a mean-field microkinetic model on rev-vdW-DF2 (worse than guessing on published processes) predicts that thermal ALD of CoAl on Al/Co-terminated CoAl(110) from CoCl2, then AlH(CH3)2 (doses: 10 Pa for 2 s then 100 Pa for 10 s, with 5 s purges) (remark: this model missed its lab check; growth may be false or begin too cold, as the functionals may put it too far downhill; growth from the precursor alone may be false; some by-products' volatility is assumed; the cycles deposit an excess of the co-reactant's metal, off the film's composition, with solid C favoured; the amount may depend on the film's assumed reach; the co-reactant alone keeps depositing its own metal) has a net per-cycle Al growth at 300 °C of 46 atoms/nm² and a net per-cycle Co growth at 300 °C of 5.6 atoms/nm².
a mean-field microkinetic model on RPBE//rev-vdW-DF2 (worse than guessing on published processes) predicts that thermal atomic layer deposition of Ni₂Al₃ from sequential pulses of Ni(acac)2 and Al(CH₃)₃ on the Al-terminated Ni₂Al₃(10-11) surface (doses: 10 Pa for 2 s then 100 Pa for 10 s, with 5 s purges, acac: acetylacetonate) (remark: this model missed its lab check; the precursor already loosens a ligand as it lands; the model has no sink for the precursor's carbon, so any that stays limits growth; no growth of Ni2Al3, with solid C favoured; that may be false, as this functional puts deposition too far uphill) has a net per-cycle Al growth at 200 °C of 0.00 atoms/nm² and a net per-cycle Ni growth at 200 °C of 0.00 atoms/nm².